We ran r2SCAN+U on NaCoCO7P (P2_1) and found that its paramagnetic Curie temperature θp is -15 K.